Compound, Functional, Remark, Energy change on moving the defect from bulk NiAl to the boundary (negative if energetically favourable) [eV]
diffusion of the pair of substitutional Cl and a vacancy on Al sites along the Σ5 (310)[001] symmetric tilt grain boundary in CsCl-type NiAl, RPBE, not checked against measurements, -2.06